amorphous indium zinc oxide with an atomic In:Zn ratio of 1:5, Zn atom (neighbours O at 1.92, 1.95 and 1.96 Å; H at 1.72 Å; nearest metal Zn at 2.84 Å; 1.72 Å from the defect) at interstitial H (charge 0; as H on metal; nearest metals Zn at 1.7 Å, Zn at 1.7 Å, Zn at 2.5 Å, Zn at 2.9 Å and Zn at 3.0 Å) / r2SCAN (remark: a learned potential made the glass; the structure isn't a minimum in HSE06; the isotropic part lacks core polarization; this form is never the stable one in HSE06) / isotropic value of the ⁶⁷Zn hyperfine A tensor: -29.3 MHz / ⁶⁷Zn hyperfine coupling A$_{xx}$ (smallest-magnitude principal value): -18.5 MHz / ⁶⁷Zn HFC tensor principal value of intermediate magnitude: -28.3 MHz / largest-magnitude principal value of the ⁶⁷Zn hyperfine tensor: -41.0 MHz
Mg at the Σ7 (321)[-111] symmetric tilt grain boundary in bcc Mo, one solute atom per 0.93 nm² / PBEsol (remark: only its sign in r2SCAN was checked against measurements) / Rice-Wang change in work of separation per solute atom, solute at its most stable site on either fracture surface (negative if embrittling): -1.40 eV
amorphous HfO$_{2}$ with 6.7 OH/nm², reaction Hf(NMe2)4 → HfC8H24N4(H)* (in which the surface's O-H bond parts, with what it took from the surface in brackets; Hf(NMe2)4 = tetrakis(dimethylamido)hafnium) at a full inhibitor layer of methoxytrimethylsilane (bound by SiMe3(OMe) + H* → SiC3H9* + CH4O; 2.5 per nm²), less one molecule per cell,, surface cell area 1.19 nm², p = 10 Pa / transition-state theory on optB88-vdW//r²SCAN+rVV10 (remark: not checked against measurements; from a constrained structure, not a true saddle; one patch of a glass that a learned potential made; the product can fall back, so it assumes a further step that takes 1 s; with estimated vibrations) / log10 of the net turnover frequency in s⁻¹ at 150 °C, neglecting competing reactions: -3.2 / log10 of the net turnover frequency in s⁻¹ at 250 °C, neglecting competing reactions: -6.6 / log10 of the net turnover frequency in s⁻¹ at 350 °C, neglecting competing reactions: -8.8
clean Co(0001), reaction Mo(MeCp)(CO)2(NO) → O* + C8H7MoNO2* (Mo(MeCp)(CO)2(NO) = dicarbonyl(methylcyclopentadienyl)(nitrosyl)molybdenum), 0.84 nm² supercell / r²SCAN+rVV10 (remark: other bonds change too) / N–O separation at the saddle point for the bond that breaks: 1.63 angstrom / lower limit of the transition-state imaginary frequency: 525 cm⁻¹ / zero-point energy of the transition state less that of the separated reactants: -0.14 eV
the aqueous conversion of [Co(H2NSO3)(H2O)5]⁺ (octahedral, quartet, ligand bound by 1 amide N) to [Co(H2NSO3)(H2O)4]⁺ (octahedral, quartet, ligand bound by 1 amide N and 1 sulfuryl O), balanced by liquid water; ligand, in any protonation state: sulfamate / ωB97M-V/SMD//B3LYP-D4 with no outer waters (remark: not checked against measurements) / ΔG⦵ at 25 °C: 10.4 kJ/mol
H_i defect in amorphous In-Ga-Zn oxide, cation ratio In:Ga:Zn = 3:1:2, charge -1, hydroxyl O bonded to Zn at 1.88 and 1.96 Å, next O at 2.14 Å from H / r2SCAN (remark: a learned potential made the glass; this method's wavenumbers just missed their lab check) / harmonic O–H stretch wavenumber: 3673 cm⁻¹ / d_O-H: 0.967 angstrom / net charge on H by Bader partitioning: 0.57 e
aqueous Si-O scission with H$_{3}$PO$_{4}$ as the etching species (Si(OH)F$_{2}$-OSiH$_{3}$ cluster for SiO$_{2}$), with 3 extra explicit water molecules and 1 M etchant, via an associative route / ωB97M-V/C-PCM//B3LYP-D4 (remark: this method missed its lab check) / maximum Gibbs energy rise from the reactants or any minimum to a later transition state at 25 °C: 54.3 kJ/mol / base-10 logarithm of the per-bond Eyring rate in s⁻¹ at 25 °C and an etchant concentration of 1 mol L⁻¹: 3.3
Ir(CH$_{2}$CHCH$_{2}$)$_{2}$(CH$_{2}$CCH$_{2}$)* → Ir(CH$_{2}$CHCH$_{2}$)$_{2}$* + CH$_{2}$CCH$_{2}$* on Si-terminated IrSi(011) (b < a < c) / RPBE//rev-vdW-DF2 (remark: the barrier may be far too high, as the path may not begin at the reactant's lowest pose; no saddle was found on the path) / forward barrier on the proposed reaction coordinate, measured from the adsorbed reactant: 0.48 eV
hydroxylated bixbyite In2O3(111), with 3.4 bridging OH per nm², after replacing 3.4 OH per nm² by Cl, 1.78 nm² cell / rev-vdW-DF2//r²SCAN+rVV10 / vacuum level shift relative to the unmodified surface, referenced to the electrostatic potential deep in the slab: 1.64 eV
gaseous RuCpCl(CO)2⁺, doublet, cation of: dicarbonylchloro(cyclopentadienyl)ruthenium / ωB97X-D3(BJ) / E$_{ZPE}$: 2.846 eV
one extra H2O molecule (intact or dissociated into two OH groups) in amorphous In-Ga-Zn-O (In:Ga:Zn = 4:2:3), at a site beside a void where it rests at charge 0 as two hydroxyls, with O bonded to In at 2.21 Å, In at 2.24 Å, Zn at 2.44 Å, and O bonded to In at 2.17 Å, In at 2.21 Å, Fermi level at the conduction band minimum, against water vapour / HSE06 (remark: a learned potential made the glass; not checked against measurements, and a related check on crystals missed; without dispersion; one site in one model) / energy required to form the defect in charge state 0: -1.01 eV
low-density a-InGaZnO$_{4}$ model with ρ = 4.75 g·cm⁻³, O atom (neighbours Ga at 1.87 Å (which has 4 O), In at 2.09 Å (5 O), In at 2.21 Å (5 O), In at 2.54 Å (4 O); 2.4 Å from the defect) at an O vacancy (charge 0; the missing O was bonded to 2 In and 1 Ga; nearest metals Ga at 1.9 Å, In at 1.9 Å, In at 2.4 Å, Zn at 3.3 Å and Zn at 3.4 Å), 1 eV line broadening, absolute energy scale set by the measured peak of ZnO / r²SCAN with a full core hole (remark: such values missed their lab check; a learned potential made the glass; the structure isn't a minimum in HSE06) / O K-edge absorption threshold (taken at a cross-section of 0.25 Mb): 531.79 eV / E$_{centroid}$ (O K-edge XAS, 528–548 eV): 538.41 eV / O K-edge XAS peak position (1st of 3 peaks): 535.5 eV / energy of the 2nd of 3 peaks in the O K-edge XANES: 538.2 eV / O K-edge absorption peak energy (3rd of 3 peaks): 541.0 eV
Cl atom loss from gaseous SnCl$_{3}$(OH) to form SnCl$_{2}$(OH) / B2GP-PLYP-D3(BJ)//ωB97X-D3(BJ) (remark: not checked against measurements) / ΔE$_{diss}$(0 K): 3.54 eV
GaN (wurtzite), Zn content 8.33% and Nb content 4.17% of cation sites, fully relaxed Ga$_{42}$Zn$_{4}$Nb$_{2}$N$_{48}$ supercell, one special quasi-random structure / r²SCAN+rVV10 (remark: not checked against measurements) / thickness-mode electromechanical coupling coefficient kt²: 2.0 %
GaN (wurtzite), Zn content 8.33% and Hf content 8.33% of cation sites, (0001) thin film under -2% biaxial strain, one quasirandom Ga$_{40}$Zn$_{4}$Hf$_{4}$N$_{48}$ supercell / r2SCAN (remark: not checked against measurements) / c-axis longitudinal acoustic velocity with piezoelectric stiffening: 7.51 km/s
CH$_{2}$CHCHCHCHCHCC(a) → CHCHCHCC(a) + CH$_{2}$CHCH(a) on the copper (111) surface / RPBE//rev-vdW-DF2 / activation energy (E$_{a}$) relative to the adsorbed reactant state: 1.91 eV
niobium [Im-3m], substitutional Pb on the Nb site at the maximum of the generalized stacking fault energy (GSFE) curve for 1/2[1-11] slip on the (110) plane / PBEsol on r²SCAN geometries (remark: not checked against measurements) / ΔE$_{seg}$ (site adjacent to the fault plane, nearest position, negative = segregation favored): 0.023 eV
Pca2_1 ZrO$_{2}$ (111) slab in vacuum (5 cation layers), polar axis along c, 1 H$_{2}$O adsorbed on each surface and 1 H⁺ transferred from the positive to the negative surface per 46 Å² cell / r²SCAN+rVV10 (remark: not checked against measurements) / surface energy σ (mean of both faces, relative to the crystal and free H2O at 0 K): 0.92 J/m² / total energy referenced to the bulk monoclinic (P21/c) crystal and isolated H$_{2}$O molecules at T = 0 K: 298.4 meV per cation / E$_{rel}$ of the parent crystal (reference: bulk monoclinic P21/c): 34.8 meV per cation / H$_{2}$O adsorption energy per cell relative to the bare film (negative = favorable): -3.803 eV
bare W(110), reaction TiCl4 → TiCl2* + Cl* + Cl* (in which further bonds part too), 1.13 nm² cell, gas at 10 Pa / transition-state theory on rev-vdW-DF2//r²SCAN+rVV10 (remark: this method missed its lab check on sticking probabilities; an upper limit; no saddle was found) / base-10 logarithm of the reactive sticking coefficient, 250 °C: 0.0
Si(100)-(2×1) with two H atoms per dimer, one at each end, surface Si atom (bonded to 2 Si, and to 2 F of the adsorbate; 1.1 Å above the adsorbate-free surface's top heavy atom) beside reacted SF4 (split into F2S (on Si) and 2 × F (on Si)), coverage = 0.85/nm2 / PBEsol ΔSCF on r²SCAN+rVV10 geometries (remark: its lab check passed, but had no case like this; other products may be lower) / Si 2p3/2 binding energy (referenced to the vacuum level of the adsorbate-free surface, calibrated to one measured line): 106.06 eV / ΔE$_{B}$(Si 2p3/2) relative to the substrate line: 2.07 eV
amorphous Ga-Zn oxide (Ga:Zn = 2:1), O atom (neighbours Ga at 1.84 Å (which has 3 O), Ga at 1.93 Å (5 O), Zn at 2.09 Å (4 O); 3.57 Å from the defect) at an O vacancy (charge +1; the missing O was bonded to 2 Ga and 2 Zn; nearest metals Ga at 2.2 Å, Ga at 2.3 Å, Zn at 2.4 Å, Zn at 2.6 Å and Ga at 3.5 Å) / r2SCAN (remark: not checked against measurements; a learned potential made the glass; this form is never the stable one in HSE06) / isotropic hyperfine interaction constant of the ¹⁷O nucleus: -54.0 MHz / ¹⁷O hyperfine tensor eigenvalue closest to zero: -33.3 MHz / oxygen-17 principal hyperfine parameter A of intermediate magnitude: -33.4 MHz / principal value of A(¹⁷O) with the largest magnitude: -95.2 MHz
amorphous SiO2 with 4.1 OH per nm², reaction O-H* + Ru(EtCp)(dmpd) → O-Ru(EtCp)* + Hdmpd (Ru(EtCp)(dmpd) = (2,4-dimethylpentadienyl)(ethylcyclopentadienyl)ruthenium) at a full inhibitor layer of bis(dimethylamino)dimethylsilane (bound by SiMe2(NMe2)2 + H* → SiC4H12N* + C2H7N; 2.1 per nm²), less one molecule per cell,, 1.45 nm² cell / r²SCAN+rVV10 (remark: not checked against measurements; one patch of a glass that a learned potential made; the reference layer relaxed to a lower form; the slab has a lower form) / reaction energy before product desorption, relative to the separated reactants: 0.08 eV / reaction energy between isolated reactants and isolated products: 1.19 eV
Ce-doped monoclinic (P21/c) HfO$_{2}$ with 12.5% of the cation sites substituted, the dopants filling adjacent cation planes in turn, normal to the polar phase's c axis, Hf$_{28}$Ce$_{4}$O$_{64}$ supercell, zero stress / r²SCAN+rVV10 (remark: not checked against measurements) / mean optical dielectric constant: 4.85
P63mc phase of ZnO incorporating 2.6×10²¹ Si atoms per cm³ in place of 6.25% of its Zn atoms, without spin-orbit coupling, periodic arrangement of neutral dopant atoms, undoped bulk r2SCAN cell dimensions / r2SCAN (remark: the same calculation in HSE06 missed its lab check) / Drude effective mass in the c direction of the dopant-free host with the same number of electrons in rigid bands: 0.676 m_0 / free-carrier optical mass for light polarized perpendicular to c (rigid-band host, equal electron concentration): 0.722 m_0